First-principles data

- Ca₂Pd₂P (space group No. 15): r²SCAN reflectivity (450 nm) 46 %, reflectivity (550 nm) 44 %, reflectivity (633 nm) 48 %, reflectivity (650 nm) 48 %
- Mg6Ir2Zn (space group P42/mnm): r²SCAN reflectivity (450 nm) 53 %, reflectivity (550 nm) 53 %, reflectivity (633 nm) 57 %, reflectivity (650 nm) 58 %
- SrPd₂InGa (space group No. 129): r²SCAN reflectivity (450 nm) 54 %, reflectivity (550 nm) 70 %, reflectivity (633 nm) 74 %, reflectivity (650 nm) 75 %
- Ca₂PdPt₃Ge₄ (space group No. 115): r²SCAN reflectivity (450 nm) 45 %, reflectivity (550 nm) 64 %, reflectivity (633 nm) 69 %, reflectivity (650 nm) 70 %
- AuIn₃Sn (space group No. 12): r²SCAN reflectivity (450 nm) 79 %, reflectivity (550 nm) 79 %, reflectivity (633 nm) 80 %, reflectivity (650 nm) 80 %
- CuNi₃Se₈ (space group No. 12): r²SCAN reflectivity (450 nm) 57 %, reflectivity (550 nm) 62 %, reflectivity (633 nm) 63 %, reflectivity (650 nm) 63 %
- CuCo₃Pd₂Se₈ (space group No. 160): r²SCAN reflectivity (450 nm) 46 %, reflectivity (550 nm) 48 %, reflectivity (633 nm) 49 %, reflectivity (650 nm) 49 %
- LaPdGe₃ (space group No. 10): r²SCAN reflectivity (450 nm) 50 %, reflectivity (550 nm) 52 %, reflectivity (633 nm) 51 %, reflectivity (650 nm) 51 %
- BaCaPd₄Sn₂ (space group No. 187): r²SCAN reflectivity (450 nm) 35 %, reflectivity (550 nm) 45 %, reflectivity (633 nm) 54 %, reflectivity (650 nm) 58 %
- CaLaNi₂In₄ (space group No. 38): r²SCAN reflectivity (450 nm) 52 %, reflectivity (550 nm) 55 %, reflectivity (633 nm) 52 %, reflectivity (650 nm) 52 %
- SrYSi3 (space group Cmcm): r²SCAN reflectivity (450 nm) 38 %, reflectivity (550 nm) 35 %, reflectivity (633 nm) 46 %, reflectivity (650 nm) 49 %
- La₂MgIr₄Sb₃ (space group No. 115): r²SCAN reflectivity (450 nm) 45 %, reflectivity (550 nm) 46 %, reflectivity (633 nm) 47 %, reflectivity (650 nm) 46 %
- SrAuIn2 (space group P21/m): r²SCAN reflectivity (450 nm) 61 %, reflectivity (550 nm) 63 %, reflectivity (633 nm) 61 %, reflectivity (650 nm) 61 %
- MnNi₂Cu (space group No. 123): r²SCAN reflectivity (450 nm) 52 %, reflectivity (550 nm) 52 %, reflectivity (633 nm) 55 %, reflectivity (650 nm) 56 %
- Ni₇GaP₂ (space group No. 139): r²SCAN reflectivity (450 nm) 54 %, reflectivity (550 nm) 57 %, reflectivity (633 nm) 61 %, reflectivity (650 nm) 62 %
- YPS (space group P4/nmm): r²SCAN reflectivity (450 nm) 22 %, reflectivity (550 nm) 44 %, reflectivity (633 nm) 55 %, reflectivity (650 nm) 56 %
- YPd7Sn2 (space group I4/mmm): r²SCAN reflectivity (450 nm) 53 %, reflectivity (550 nm) 57 %, reflectivity (633 nm) 58 %, reflectivity (650 nm) 57 %
- Ta₁₁W (space group No. 65): r²SCAN reflectivity (450 nm) 43 %, reflectivity (550 nm) 39 %, reflectivity (633 nm) 47 %, reflectivity (650 nm) 52 %
- Fe₂Ge (space group No. 164): r²SCAN reflectivity (450 nm) 49 %, reflectivity (550 nm) 59 %, reflectivity (633 nm) 56 %, reflectivity (650 nm) 56 %
- Nb₂NiSe₄S₂ (space group No. 12): r2SCAN+rVV10 reflectivity (450 nm) 35 %, reflectivity (550 nm) 37 %, reflectivity (633 nm) 38 %, reflectivity (650 nm) 38 %
- Ba₂GaAl₂ (space group No. 12): r²SCAN reflectivity (450 nm) 46 %, reflectivity (550 nm) 41 %, reflectivity (633 nm) 44 %, reflectivity (650 nm) 44 %
- Pd15InSn4 (space group P4/mmm): r²SCAN reflectivity (450 nm) 63 %, reflectivity (550 nm) 67 %, reflectivity (633 nm) 68 %, reflectivity (650 nm) 68 %
- Ca2PdAlO6 (space group P21/c): r²SCAN reflectivity (450 nm) 32 %, reflectivity (550 nm) 26 %, reflectivity (633 nm) 21 %, reflectivity (650 nm) 20 %
- Ti2FeAl2 (space group I41/amd): r²SCAN reflectivity (450 nm) 56 %, reflectivity (550 nm) 57 %, reflectivity (633 nm) 59 %, reflectivity (650 nm) 60 %